Formula  Symmetry  Functional  Energy of formation [eV per atom]
monoclinic Zr6TiGeO16  #5  MACE-MPA-0 (machine-learned potential)  -3.3